formula & space group & functional & result \\
\hline
AgS2O6F2 & P21/c & r2SCAN & hole mass (along c) 1.8 m_e; hole mass (along b) 3.4 m_e \\
monoclinic Np$_3$K$_2$CsS$_8$ & Pc & r2SCAN+rVV10 & hole mass (at 5° from c) 4.2 m_e; hole mass (at 5° from the normal to the bc plane) 5.8 m_e; hole mass (along b) 7.2 m_e \\
triclinic V$_5$Ti$_3$MgO$_{16}$ & P1 & r2SCAN+U & hole mass (at 18° from a) 4.0 m_e; hole mass (at 19° from the normal to the ac plane) 11 m_e; hole mass (at 4° from the normal to the ab plane) 23 m_e \\
Hf2ON2 & P1 & r2SCAN & hole mass (at 17° from the normal to the ac plane) 1.3 m_e; hole mass (at 8° from the normal to the ab plane) 1.4 m_e; hole mass (at 5° from a) 2.2 m_e \\
trigonal NbBaSbO$_6$ & P$\bar{3}$1c & r2SCAN & hole mass (in the ab plane) 2.6 m_e; hole mass (along c) 2.0 m_e \\
monoclinic CsLi$_2$S$_3$H$_3$ & P2$_1$/m & r2SCAN & hole mass (along b) 2.0 m_e; hole mass (at 11° from [101]) 9.3 m_e; hole mass (at 8° from [10−1]) 12 m_e \\
triclinic Mn$_6$MgSr$_8$O$_{20}$ & P1 & r2SCAN+U & hole mass (along a) 28 m_e \\
tetragonal MnTl$_3$Cl$_5$ & I4/mcm & r2SCAN+U+rVV10 & hole mass (in the ab plane) 0.76 m_e; hole mass (along c) 35 m_e \\
AsCsO$_{6}$W & Ima2 & r2SCAN & hole mass (along b) 2.1 m_e; hole mass (along a) 3.2 m_e; hole mass (along c) 3.5 m_e \\
TlPbF3 & R3c & r2SCAN & hole mass (in the ab plane) 2.1 m_e; hole mass (along c) 2.9 m_e \\
orthorhombic antimony(III,V) oxide & Pnna & r2SCAN & hole mass (along a) 1.7 m_e; hole mass (along c) 6.2 m_e; hole mass (along b) 33 m_e \\
orthorhombic WCrO$_4$ & Cmmm & r2SCAN+U & hole mass (along b) 0.54 m_e; hole mass (along c) 0.64 m_e \\
rhombohedral MnCaK$_2$Br$_6$ & R$\bar{3}$ & r2SCAN+U+rVV10 & hole mass (in the ab plane) 21 m_e; hole mass (along c) 7.2 m_e \\
triclinic NiOF$_3$ & P$\bar{1}$ & r2SCAN+U+rVV10 & hole mass (at 18° from [101]) 20 m_e \\
monoclinic Pb$_5$BaS$_6$ & C2/m & r2SCAN+rVV10 & hole mass (at 6° from c) 0.32 m_e; hole mass (at 6° from the normal to the bc plane) 0.40 m_e; hole mass (along b) 0.52 m_e \\
Zn2MnNpO6 & R-3 & r2SCAN+U & hole mass (in the ab plane) 1.6 m_e; hole mass (along c) 0.93 m_e \\